When the Cl_{Se} defect (site 1 of 2) in Sn₃S₂Se₄ (space group P3̄m1) (1/16 substitution) is calculated with LDA, the substitutional energy is -1.05 eV.
When the Nb_{Ti} defect in ordered Hf₀.₇₅Ti₀.₂₅N (space group Pm3̄m) (1/4 substitution) is calculated with MACE-MPA-0 (machine-learned potential), the substitutional energy is 1.46 eV.
When Pb substituting for In (site 1 of 3) in ScInN2 (space group Pmm2) (1 in 6) is calculated with PBEsol, the substitutional energy is 2.26 eV.
We ran rVV10 on the Cl_{Se} defect in HfZrS₂Se₂ (space group P3̄m1) (1/8 substitution) (remark: doubtful: it includes the strain energy of another functional's geometry) and found that its substitutional energy is -0.69 eV.
We ran PET-OMAD-S (machine-learned potential) on the N_{P} defect (next to 4 Ga) in ordered Ga₀.₇₅Al₀.₂₅P (space group Amm2) (1/16 substitution) and found that its substitutional energy is 0.70 eV.
When the K_{Sr} defect in Sr₂TiNbO₆ (space group I4/m) (1/6 substitution) is calculated with PBEsol, the substitutional energy is 1.61 eV.
When the Te_{Sb} defect in ordered AlP₀.₅Sb₀.₅ (space group P4̄m2) (1/8 substitution) is calculated with MACE-MPA-0 (machine-learned potential), the substitutional energy is -0.33 eV.
We ran r²SCAN on Zn substituting for B in calcite-type GaBO3 (space group R-3c) (1 in 8) and found that its substitutional energy is 6.47 eV.
We ran r²SCAN on the B_{O} defect in trimanganese tetraoxide (space group I4₁/amd) (1/16 substitution) (remark: not the ground state; doubtful: it includes the strain energy of another functional's geometry) and found that its substitutional energy is 5.76 eV.
When C substituting for N (next to 3 Al and 1 Ga) in GaAlN2 (space group P3m1) (1 in 18) is calculated with AM05 (remark: doubtful: it includes the strain energy of another functional's geometry), the substitutional energy is 4.98 eV.
When the Li_{Cu} defect (site 2 of 3) in RuCu₃Al₈ (space group C222) (1/9 substitution) is calculated with PBEsol (remark: doubtful: it includes the strain energy of another functional's geometry), the substitutional energy is 0.52 eV.
We ran PET-OMat-S (machine-learned potential) on the In_{Ca} defect in insoluble anhydrite (calcium sulfate) (1/8 substitution) and found that its substitutional energy is 5.97 eV.
We ran PBE on the Ge_{B} defect in NaMgBO₃ (space group C2/c) (1/6 substitution) and found that its substitutional energy is 4.62 eV.
We ran PBEsol on the Al_{Ga} defect in ScInGa₂O₆ (space group P3̄m1) (1/6 substitution) and found that its substitutional energy is -2.82 eV.
We ran PBE on the Cr_{W} defect (site 1 of 3) in ordered WSe₁.₅Te₀.₅ (space group Cm) (1/8 substitution) (remark: doubtful: it includes the strain energy of another functional's geometry) and found that its substitutional energy is 0.53 eV.
When As substituting for Si (site 1 of 2) in R8 Si (space group R-3) (1 in 32) is calculated with r²SCAN (remark: doubtful), the substitutional energy is 0.46 eV.